Simulation summary

| Formula | Space group | Functional | Result |
|---|---|---|---|
| CsSbF6 | R-3 | DFT-r2SCAN | formation energy -2.80 eV per atom |
| rhombohedral Pd2NiZr | R3m, no. 160 | DFT-r2SCAN | density 10.02 g/cm³; cohesive energy 5.31 eV/atom; states at Fermi level 0.337 per eV per atom |